First-principles data

- Ca2GaTaO6 in R-3: HSE net spin moment 0.00 μB per atom
- Mn3Ba2O8 in C2/m: GGA-PBE net spin moment 0.00 μB per atom
- TcTl2I6 in Fm-3m: r²SCAN+rVV10 net spin moment 0.00 μB per atom
- Co2SrO3 in Cmcm: r²SCAN+U net spin moment 0.00 μB per atom
- PdBaF4 in Cmc21: r²SCAN net spin moment 0.00 μB per atom
- Cs2TeO3 in P-3: r²SCANh net spin moment 0.00 μB per atom
- TaOs6Ir3 in P21/m: r²SCAN net spin moment 0.00 μB per atom
- CrMn2NaO6 in C2/m: r²SCAN+rVV10 (remark: the magnetic order is undecided) net spin moment 0.30 μB per atom